DFT results

[r²SCAN+SOC] tetragonal Ta8Pt(100) slab (space group I4/mmm, No. 139), 19.2 Å slab: WF = 3.95 eV
[HSE06] orthorhombic trizinc divanadate (Zn3V2O8) (space group Cmce, No. 64), titanium substitutional on zinc (Ti_Zn) (site 2 of 2), site fraction 1/6: computed HOMO-LUMO energy gap ΔEHL = 1.897 eV, net spin magnetic moment per cell = 2 μB, maximum local spin moment = 0.750 μB
[HISS] tetragonal CdHg2Te3(100) slab (space group I-4m2, No. 119), 6.9 Å slab: computed band gap = 1.83 eV
[rVV10] trigonal ordered Hf0.6Ti0.4Se2 (space group P-3m1, No. 164), iodine substitutional on selenium (I_Se) (site 3 of 5), site fraction 1/30: ΔE_sub = 0.20 eV
[HSE06] trigonal PtAgBi2(10-10) slab (space group P-3m1, No. 164), 11.5 Å slab: WF = 4.13 eV
[r²SCAN] orthorhombic Ti3Pt3GeSi2 (space group Imm2, No. 44), neutral germanium-site vacancy (V_Ge), 36 atoms per supercell: average outward relaxation of the first-neighbor shell around the defect = 0.009 angstrom, maximum atomic displacement in the host lattice = 0.040 angstrom
[vdW-DF3-opt1] monoclinic Ta6Ru5Rh (space group C2/m, No. 12): computed band gap = 0.00 eV
[r²SCAN+rVV10] 2H-tungsten(IV) telluride, two-dimensional (2D) nanosheet, 1L: electron affinity = 3.72 eV
[PBEsol] orthorhombic ZrPdGe (space group Cmc2_1, No. 36): cell volume per atom = 17.3 Å3/atom
[r²SCAN-L] tetragonal Nb4WCr3N4 (space group P4mm, No. 99), neutral chromium-site vacancy (V_Cr) (site 3 of 3), 48 atoms per supercell: DOS within ~0.4 eV of EF = 0.404 states/eV per atom
[HSE06] orthorhombic P4N6O (space group Pnnm, No. 58), arsenic substitutional on phosphorus (As_P) (next to 4 N), site fraction 1/16: ΔE_sub = 3.18 eV
[r²SCAN] tetragonal MoCu4(110) slab (space group I4/mmm, No. 139), 7.2 Å slab: computed band gap = 0.00 eV